r2SCAN run on Y5Si2B8 in P4/mbm finished: mean net atomic charge of Y from Bader analysis = 1.67 e, mean net atomic charge of Si from Bader analysis = -1.67 e, mean net atomic charge of B from Bader analysis = -0.62 e
r2SCAN run on Tb5Au2Bi in I4/mcm finished: ρλ along the worst axis = 28.3 ×10⁻¹⁶ Ω m²
r2SCAN+rVV10 run on Ba2Al in I4/mmm, #139 finished: CIELAB lightness = 78, CIELAB a* = -3, CIELAB yellow-blue coordinate b* = 10, C* = 10
r2SCAN shifted to the HSE06 gap run on PbGa2O4 in Ama2, #40 finished: static refractive index n(0) = 1.93, optical dielectric constant = 3.72, n(589 nm) = 1.98, Δn (long-wavelength limit) = 0.034, refractive-index anisotropy at 589 nm = 0.035, Abbe number V_d = 27